LAK on r²SCAN geometries run on low-density amorphous InGaZnO4 (5.53 g/cm³), O atom (bonded to 2 In, 1 Ga and 1 Zn at 1.88 to 2.41 Å), sample 3, generated by quenching, no defect introduced (remark: such values missed their lab check; a learned potential made the glass) finished: ¹⁷O quadrupolar coupling constant C_Q = 2.59 MHz